Calculated properties

According to GW (G0W0 from r²SCAN), monoclinic InB3N4 [Cm] (+1% equibiaxial strain in (001), other strain components zero) has a calculated direct band gap of 1.755 eV.

According to HSE06, rhombohedral ZnMg3S3Se [R3m] (+1.5% equibiaxial strain in (11-20), other strain components zero) has a calculated direct band gap of 3.145 eV.